DFT results

BaCdBiF (barium cadmium bismuth fluoride) (P4/nmm, No. 129), +2% [001] uniaxial strain, lateral dimensions fixed
functional: DFT (PBE)
lowest zone-center optical phonon frequency (negative if imaginary): 25.24 cm^-1

GeSi3O8 (Cmmm), -0.5% biaxial strain in the (001) plane
functional: DFT (PBEsol)
lowest zone-center optical phonon frequency (negative if imaginary): 198.3 cm^-1
mean high-frequency relative permittivity: 3.663
directionally averaged long-wavelength refractive index: 1.914

Pb3HfZr2O9 (P4/mmm)
functional: SevenNet-l3i5 (machine-learned potential)
lowest zone-center optical phonon frequency (negative if imaginary): -130.2 cm^-1

rutile MgF2 (P42/mnm)
functional: MACE-MPA-0 (machine-learned potential)
lowest zone-center optical phonon frequency (negative if imaginary): 101.5 cm^-1